DFT results

* W(110) (clean) vs. a-HfO₂ (6.7 OH nm⁻²), initial uptake of WCl5 with no inhibitor, under 10 Pa of precursor: transition-state theory on optB88-vdW//r²SCAN+rVV10 (no better than guessing on published processes) (remark: r2SCAN+rVV10 missed its lab check on sticking probabilities; first steps on ideal surfaces, not a film's selectivity; one patch of a glass that a learned potential made; this approach missed its lab check on selectivity; uptake on HfO2 may be too high; uptake on W(110) may be too high) orders of magnitude by which uptake on W(110) is faster than on HfO₂ at 250 °C 0.0, orders of magnitude by which uptake on W(110) is faster than on HfO₂ at 400 °C 0.0, orders of magnitude by which uptake on W(110) is faster than on HfO₂ at 550 °C 0.0